Calculated properties

Q: What does r²SCAN give for orthorhombic ErRhGeH (Pnma, No. 62) (remark: 4f moments left out)?
A: The net moment is 0.0 μB per atom.

Experimentally, Pb2P2Se6 (P21/c) has a band gap of 1.88 eV (monoclinic, indirect).
Task: estimate the HSE06 result for monoclinic lead hexaselenohypodiphosphate (P21/c, No. 14).
Answer: calculated band gap 2.3 eV

Q: What does r²SCAN give for monoclinic Ag5(HF2)2F8 (C2/m, No. 12)?
A: The volume is 13 Å³ per atom.

Task: estimate the r2SCAN+D4 result for monoclinic SbPO2F4 (P21, No. 4).
Answer: net moment 0.0 μB per atom

Task: estimate the r2SCAN+rVV10 result for trigonal TlAgTeCl6 (P312, No. 149).
Answer: density 3.97 g/cm³, energy above competing phases 49 meV/atom and cohesive energy 2.61 eV/atom

Task: estimate the r2SCAN+U result for monoclinic Ca2FeZrO6 (P21/c, No. 14).
Answer: volume 12 Å³ per atom

Q: What does r²SCAN give for rhombohedral Mn3O(CN2)2 (R-3m, No. 166)?
A: The density is 3.91 g/cm³, the energy above competing phases is 25 meV/atom and the cohesive energy is 5.31 eV/atom.

Task: estimate the PBEsol result for trigonal V4FeGe3 (P-31m, No. 162).
Answer: volume 13 Å³ per atom

Task: estimate the r²SCAN result for tetragonal ZrCo4Al8 (I4/mmm, No. 139).
Answer: net moment 0.0 μB per atom

Task: estimate the PBE result for trigonal MnCoSb2 (P-3m1, No. 164).
Answer: volume 19 Å³ per atom

Task: estimate the r²SCAN result for V8O (P42/mnm).
Answer: energy of formation -0.5 eV per atom

Q: What does rev-vdW-DF2 give for TiBr (P-3m1)?
A: The volume is 21 Å³ per atom.